DFT results

intermetallic Ti5Ni3 (space group P4/mmm, No. 123) by HSE06 hybrid DFT => formation energy -0.3 eV per atom